Q: What does r2SCAN give for the (010) surface of LaY3Hf2Ta2N10 (space group No. 6)?
A: The ionization potential (IP) is 3.57 eV.

Q: What does r2SCAN give for MgCo10Zn4Si5 (space group No. 83)?
A: The mean atomic volume is 11.1 Å³ per atom.

Q: What does revTPSS give for MoTc2Si (space group Fm-3m)?
A: The mean atomic volume is 13.8 Å³ per atom.

Task: estimate the r2SCAN result for Ba4Sb2O (space group No. 129).
Answer: magnetization M 0.00 μB/atom

Task: estimate the r2SCAN+U result for zinc-blende CoO (space group F-43m).
Answer: crystallographic density Dx 5.25 g/cm^3 and decomposition energy ΔEd (compound minus competing phases) -69 meV per atom
Experimentally, CoO (cubic, Fm-3m) has a density of 6.45 g/cm³ (298 K).

Task: estimate the r2SCAN result for In17Mo2TcSbO36 (space group No. 1).
Answer: calculated band gap 1.06 eV

Task: estimate the the study of a defect (r2SCAN, against HSE06's band edges) result for N on the O site (N_O) in lithium niobite (LiNbO2).
Answer: defect formation energy E_f (EF at midgap, most favorable chemical potentials) -0.05 eV

Task: estimate the the study of doping limits (r2SCAN, against HSE06's band edges) result for YInSe2 (space group No. 166).
Answer: lowest Fermi level attainable by p-type doping, referenced to the VBM -0.36 eV and CBM energy minus n-type Fermi-level pinning energy 1.15 eV

Task: estimate the r2SCAN result for MgAuGa (space group No. 62).
Answer: magnetization M 0.00 μB/atom

Task: estimate the r2SCAN+rVV10 result for the (110) surface of LiLa3SnTe3 (space group No. 221).
Answer: work function Φ 3.13 eV

Q: What does r2SCAN+rVV10 give for NbVO5 (space group P4/n)?
A: The shear modulus G is 51 GPa and the Young's modulus (Y) is 114 GPa.

Q: What does r2SCAN give for antifluorite Be2Si?
A: The mean atomic volume is 12.3 Å³ per atom.